Formula & Symmetry & System & Theory & Result \\
\hline
Sc3Au2Sn3 & P-62m & on the lattice of Sc3Ir2Sn3 & DFT (r2SCAN) & avg. NN distance r_NN 2.856 Å; Au-site bond length averaged over the 11 nearest neighbours 2.926 Å \\
LaZrTaO6 & P-31c & on the lattice of LaTiTaO6 & DFT (r2SCAN) & avg. NN distance r_NN 2.023 Å; Zr-site bond length averaged over the 6 nearest neighbours 2.054 Å \\